Calculations on the reaction [C3H5O]* + Ru(tmm)(CO)3 → [C3H5O]Ru(tmm)(CO)2* + CO (Ru(tmm)(CO)3 = tricarbonyl(trimethylenemethane)ruthenium) at a full inhibitor layer of acetone (bound by acetone → C3H5O* + ½ H2; 3.4 per nm²) on bare TiN(100) (1.78 nm² cell) with optB88-vdW//r2SCAN+rVV10 (remark: not checked against measurements; a higher saddle may lie on the way; from a constrained structure, not a true saddle; the constraint may raise the top; the true top may be higher) yield an E_TS relative to the separated reactants of 2.12 eV. With r2SCAN+rVV10, we obtain for the reaction MoO2Cl2 → MoO2Cl* + Cl* on W(110) with a (2×1) overlayer of 0.5 ML O in threefold hollow sites (surface cell area 1.13 nm²) (remark: this method missed its lab check on barriers; a lower path may exist; a structure isn't fully relaxed; other bonds change too) an E_TS relative to the separated reactants of -2.26 eV. Calculations on the reaction O-H* + InMe3 → O-InMe2* + CH4 (InMe3 = trimethylindium) at a full inhibitor layer of (dimethylamino)trimethylsilane (bound by SiMe3(NMe2) + H* → SiC3H9* + C2H7N; 2.5 per nm²) on non-crystalline HfO₂ with 6.7 surface OH groups per square nanometer (surface cell area 1.19 nm²) with r2SCAN+rVV10 (remark: not checked against measurements; one patch of a glass that a learned potential made) yield an E_TS relative to the separated reactants of -0.24 eV, an activation barrier from the adsorbed state of 0.52 eV, a ΔE‡ shift of the TS level by the inhibitor (inhibited − uninhibited, best site on each) of 0.58 eV, a ΔE_rxn (separated reactants → adsorbed products) of -1.06 eV and a reaction energy from the separated reactants to the separated products of -1.84 eV. Calculations on the reaction CoCp(CO)2 → Co(CO)2* + C5H5* (CoCp(CO)2 = dicarbonyl(cyclopentadienyl)cobalt) at a full inhibitor layer of butanethiol (bound by BuSH → C4H9S* + ½ H2; 6.1 per nm²) on clean Co(0001) (surface cell area 1.47 nm²) with r2SCAN+rVV10 (remark: not checked against measurements; the inhibitors move aside, over an unknown barrier; the top may be a constrained point on the way into the layer) yield an E_TS relative to the separated reactants of 3.23 eV and a ΔE‡ shift of the TS level by the inhibitor (inhibited − uninhibited, best site on each) of 5.92 eV. Calculations on the reaction MoO2Cl2 → MoO2Cl* + Cl* at a full inhibitor layer of phenylphosphonic acid (bound by PhPO3H2 → PC6H6O3* + ½ H2; 2.0 per nm²) on clean Mo(110) (surface cell area 1.54 nm²) with r2SCAN+rVV10 (remark: not checked against measurements; an unconfirmed saddle; other bonds change too) yield an E_TS relative to the separated reactants of -1.70 eV and an activation barrier from the adsorbed state of 0.92 eV. With HSE06-D3(BJ)//r2SCAN+rVV10, we obtain for the reaction Co(C5H5)* + H2 → CoH(C5H5)* + H* (with that H on an atom that held the fragment) on a-Al₂O₃ at 7.2 OH nm⁻² with surface-bound O-Co(C₅H₅)* from the CoCp2 + O-H* ligand-exchange step with cyclopentadiene elimination (surface cell area 1.11 nm²) (remark: not checked against measurements; its electronic state is in doubt; one patch of a glass that a learned potential made; the precursor's own reaction is doubtful; the reference surface isn't in its lowest form; the slab has a lower form) an E_TS relative to the separated reactants of 0.31 eV. Calculations on the reaction O-H* + Ru(EtCp)(NC4H4) → O-Ru(EtCp)* + pyrrole (Ru(EtCp)(NC4H4) = (ethylcyclopentadienyl)(pyrrolyl)ruthenium) at a full inhibitor layer of (dimethylamino)trimethylsilane (bound by SiMe3(NMe2) + H* → SiC3H9* + C2H7N; 2.8 per nm²), less one molecule per cell, on non-crystalline SiO₂ with 4.1 surface OH groups per square nanometer (surface cell area 1.45 nm²) with r2SCAN+rVV10 (remark: not checked against measurements; from a constrained structure, not a true saddle; one patch of a glass that a learned potential made; the slab has a lower form; the top may be a constrained point on the way into the layer) yield an E_TS relative to the separated reactants of 0.35 eV, an activation barrier from the adsorbed state of 1.08 eV and a ΔE‡ shift of the TS level by the inhibitor (inhibited − uninhibited, best site on each) of 0.80 eV. Calculations on the reaction HfCl4 → HfCl3* + Cl* at a full inhibitor layer of (dimethylamino)dimethyl(3,3,3-trifluoropropyl)silane (bound by SiMe2(C2H4CF3)(NMe2) → SiC7H15NF3* + ½ H2; 1.9 per nm²), less one molecule per cell, on clean Ru(0001) (surface cell area 1.57 nm²) with rev-vdW-DF2//r2SCAN+rVV10 (remark: not checked against measurements; an unconfirmed saddle; the inhibitors move aside, over an unknown barrier) yield an E_TS relative to the separated reactants of -2.33 eV, an activation barrier from the adsorbed state of 0.35 eV and a ΔE‡ shift of the TS level by the inhibitor (inhibited − uninhibited, best site on each) of -0.01 eV. Calculations on the reaction Cu(hfac)2 → Cu(hfac)* + hfac* (Cu(hfac)2 = bis(hexafluoroacetylacetonato)copper) at a full inhibitor layer of butanethiol (bound by BuSH → C4H9S* + ½ H2; 6.1 per nm²) on clean Cu(111) (surface cell area 1.48 nm²) with r2SCAN+rVV10 (remark: not checked against measurements; a surface atom is drawn up, over an unknown barrier; from a constrained structure, not a true saddle) yield an E_TS relative to the separated reactants of 1.53 eV, an activation barrier from the adsorbed state of 2.58 eV and a ΔE‡ shift of the TS level by the inhibitor (inhibited − uninhibited, best site on each) of 3.39 eV. Calculations on the reaction N-H* + Ru(EtCp)2 → N-Ru(EtCp)* + EtCpH (Ru(EtCp)2 = bis(ethylcyclopentadienyl)ruthenium) at a full inhibitor layer of pinacolborane (bound by HBpin + H* → BC6H12O2* + H2; 1.7 per nm²) on amorphous Si₃N₄ surface with 4.3 NH₂ nm⁻² and 4.3 NH nm⁻² (surface cell area 1.16 nm²) with HSE06-D3(BJ)//r2SCAN+rVV10 (remark: not checked against measurements; its edge-sharing tetrahedra may be unusually reactive; one patch of a glass that a learned potential made; the slab has a lower form) yield an E_TS relative to the separated reactants of 2.05 eV, an activation barrier from the adsorbed state of 2.83 eV, a ΔE‡ shift of the TS level by the inhibitor (inhibited − uninhibited, best site on each) of 0.37 eV, a ΔE_rxn (separated reactants → adsorbed products) of 1.57 eV and a reaction energy from the separated reactants to the separated products of 2.67 eV.